formula  case  theory  remark  result
pristine am-InGaZnO₄ surface  Ru atom (bonded to 10 C, and to In of the surface) of intact adsorbed RuCp2, coverage 0.86 per nm²  r²SCAN+rVV10  one small patch, and a learned potential made the glass; a bond of the surface opens  length of the shortest ruthenium–carbon bond 2.17 Å; longest Ru–C bond 2.25 Å; r(Ru_ads–In_surf) 2.82 Å; vertical distance above the highest heavy atom of the adsorbate-free surface 1.2 Å
bare Ru(0001)  Ru atom (in C14H17Ru; bonded to 10 C) of the adsorbed product of the step Ru(EtCp)2 → C14H17Ru* + H* (Ru(EtCp)2 dissociates at a C-H bond of an ethyl's CH3), coverage 0.99 per nm²  r²SCAN+rVV10  the product may have lower forms  length of the shortest ruthenium–carbon bond 2.17 Å; longest Ru–C bond 2.21 Å; vertical distance above the highest heavy atom of the adsorbate-free surface 4.2 Å